Computed values

crystal  space group  functional  calculated least direct gap by G0W0 with spin-orbit coupling [eV]  calculated excess of the least direct gap over the band gap by G0W0 with spin-orbit coupling [eV]
NaBaSb  #189  G0W0@r2SCAN (with r2SCAN's spin-orbit coupling added)  1.61  0.00
AgAuIn3AsTe4  #5  G0W0@r2SCAN (with r2SCAN's spin-orbit coupling added)  0.92  0.00
Be3Te8SeO16F12  #6  G0W0@r2SCAN (with r2SCAN's spin-orbit coupling added)  6.12  0.08
Bi2ZnTiO6  #3  G0W0@r2SCAN (with r2SCAN's spin-orbit coupling added)  4.85  0.36
CsRbKAuPb3Sn  #7  G0W0@r2SCAN (with r2SCAN's spin-orbit coupling added)  1.11  0.06
Bi2Se3  R-3c  G0W0@r2SCAN (with r2SCAN's spin-orbit coupling added)  0.71  0.07
Li2SnTe3  #36  G0W0@r2SCAN (with r2SCAN's spin-orbit coupling added)  2.21  0.36
ZrTaN3  Ibca  G0W0@r2SCAN (with r2SCAN's spin-orbit coupling added)  1.98  0.00
ScAl3N4  Cm  G0W0@r2SCAN  5.57  0.14
NaCaAs  P-62m  G0W0@r2SCAN (with r2SCAN's spin-orbit coupling added)  2.03  0.00
Ba3(BO3)2  #167  G0W0@r2SCAN (with r2SCAN's spin-orbit coupling added)  6.92  0.03
Ca3AlAs3  #62  G0W0@r2SCAN (with r2SCAN's spin-orbit coupling added)  1.73  0.00
Tl2HgS4  #82  G0W0@r2SCAN (with r2SCAN's spin-orbit coupling added)  1.14  0.00
Rb3SbTe4  #161  G0W0@r2SCAN (with r2SCAN's spin-orbit coupling added)  1.78  0.00
Na4SnTe4  #114  G0W0@r2SCAN (with r2SCAN's spin-orbit coupling added)  2.18  0.00
NaSbSe2  #15  G0W0@r2SCAN (with r2SCAN's spin-orbit coupling added)  1.15  0.03
BF3  #14  G0W0@r2SCAN  14.68  0.18